DFT results

[OFR2] Cr₄Mg [I4/m, No. 87], keeping the Cr₄Al lattice: density of states within about 0.2 eV of the Fermi level = 0.797 states/eV per atom